Simulation summary

| Compound | System | Theory | Remark | Result |
|---|---|---|---|---|
| uncoated rutile-phase SnO₂(110) | ordered monolayer of the carboxylic acid C9H18O2 (R-COOH → RCOO* + H*, R = octyl, H* on a surface anion) | r2SCAN+rVV10 on rev-vdW-DF2 geometries | this kind of calculation missed its lab check; sensitive to the slab's thickness; at one density or more, not every molecule is bonded to the surface; at one density or more, protons moved, so the layer isn't quite the equation's product | energetically most favorable coverage on a per-molecule basis (out of 2.33, 3.11 and 4.66) 2.33 molecules/nm² |
| bare m-ZrO₂(1̄11) surface | ordered monolayer of the carboxylic acid C7HF5O2 (R-COOH → RCOO* + H*, R = pentafluorophenyl, H* on a surface anion) | optB88-vdW on rev-vdW-DF2 geometries | this kind of calculation missed its lab check | more stable of the coverages 2.25 and 3.38 by energy per molecule 2.25 molecules/nm² |
| bare m-HfO₂(001) surface | ordered monolayer of the phosphonic acid C11H26NO3P (R-PO(OH)2 → RPO3H* + H*, R = 11-aminoundecyl, H* on a surface anion) | r2SCAN+rVV10 on rev-vdW-DF2 geometries | this kind of calculation missed its lab check; at one density or more, protons moved, so the layer isn't quite the equation's product; at one density or more, includes a rearrangement of the surface | more stable of the coverages 2.53 and 3.79 by energy per molecule 2.53 molecules/nm² |
| clean (101̄0) facet of AlN | ordered monolayer of the carboxylic acid C7HF5O2 (R-COOH → RCOO* + H*, R = pentafluorophenyl, H* on a surface anion) | optB88-vdW on rev-vdW-DF2 geometries | this kind of calculation missed its lab check | energetically most favorable coverage on a per-molecule basis (out of 2.59, 3.24 and 4.32) 3.24 molecules/nm² |